Computed values

Calculations on TlGa5InSb7 (R3m, No. 160) with PET-OMat-S+D3(BJ) (machine-learned potential) yield a volume of 31 Å³/atom.